Computed values

DFT (PBE) predicts that hcp elemental silver (+0.5% biaxial strain in the (0001) plane) has an ab-plane ρ × λ of 8.498 10⁻¹⁶ Ω m², a ρ × λ parallel to the c axis of 8.958 10⁻¹⁶ Ω m² and an average in-plane normal stress (+ tensile, − compressive) of 0.813 GPa.

DFT (PBEsol) gives GaCu (P3m1) an ab-plane ρ × λ of 7.163 10⁻¹⁶ Ω m² and a ρ × λ parallel to the c axis of 8.502 10⁻¹⁶ Ω m².

DFT (PBEsol) predicts that Hf2CO (P-3m1) (on the lattice of Hf2CN) has an ab-plane ρ × λ of 30.38 10⁻¹⁶ Ω m² and a ρ × λ parallel to the c axis of 11.47 10⁻¹⁶ Ω m².

DFT (PBEsol) predicts that VNbCN (R3m) has an ab-plane ρ × λ of 7.779 10⁻¹⁶ Ω m² and a ρ × λ parallel to the c axis of 15.07 10⁻¹⁶ Ω m².